Calculated properties

Ag substituting for one N atom in the outermost layer of the TiN(100) surface (off-site relaxation of Ag) was studied in rev-vdW-DF2, where its h_Ag above the clean-surface top atomic plane equals 1.65 Å, its distance of Ag from the ideal lattice position equals 1.65 Å, its nearest Ag–Ti separation equals 2.86 Å, its nearest Ag–N separation equals 3.40 Å, its Bader effective charge of Ag equals -0.63 e and its largest host-lattice atomic displacement u_max equals 0.14 Å.